Computed values

NHF + H⁺ dissociation channel of isolated NH2F⁺ by ωB97M-V//ωB97X-D3(BJ) (remark: not checked against measurements) -> energy of dissociation at 0 K 6.93 eV
HfCl4⁺ formation via neutral loss of AsH3 from HfCl4(AsH3)⁺ in the gas phase by ωB97M-V//ωB97X-D3(BJ) (remark: not checked against measurements) -> energy of dissociation at 0 K 2.14 eV
the gas-phase dissociation SbCl2Br⁻ → SbClBr⁻ + Cl by ωB97M-V//ωB97X-D3(BJ) (remark: not checked against measurements; a ground state's spin is unsure) -> energy of dissociation at 0 K 3.36 eV
C2H5Br⁺ → CH3⁺ + CH2Br (gas phase), parent molecule: bromoethane by ωB97M-V//ωB97X-D3(BJ) (remark: not checked against measurements) -> energy of dissociation at 0 K 3.46 eV
the gas-phase dissociation WPhF5⁻ → WPhF4 + F⁻ by ωB97M-V//ωB97X-D3(BJ) (remark: not checked against measurements) -> energy of dissociation at 0 K 3.89 eV
gas-phase dissociation BMeI⁺ → BI + CH3⁺ by ωB97M-V//ωB97X-D3(BJ) (remark: not checked against measurements) -> energy of dissociation at 0 K 6.30 eV
gas-phase dissociation Ir(CO)(CNMe)⁻ → Ir(CO) + CNMe⁻ (as loosely held pieces), CNMe: methyl isocyanide by ωB97M-V//ωB97X-D3(BJ) (remark: not checked against measurements; unsure, as CCSD(T) disagrees) -> energy of dissociation at 0 K 3.55 eV
gas-phase dissociation BCl2(OEt)⁻ → BCl2⁻ + OEt by ωB97M-V//ωB97X-D3(BJ) (remark: not checked against measurements; a structure keeps a stray imaginary mode; the ion is at best metastable; a dipole-bound anion wouldn't show in this basis) -> energy of dissociation at 0 K 4.02 eV